Computed values

We ran DFT (PBEsol) on Ni8Pt(101) surface (space group I4/mmm) (12.8-Å-thick slab) and found that its average DOS within approximately ±0.2 eV of the Fermi level is 1.619 states/eV per atom, its spin polarization near E_F is -77.33 % and its maximum site-projected spin moment is 0.799 μB.
When AgGa2Sc2(100) surface (space group P4/mbm) (13.4-Å-thick slab) is calculated with vdW-DF3-opt2, the average DOS within approximately ±0.2 eV of the Fermi level is 0.904 states/eV per atom.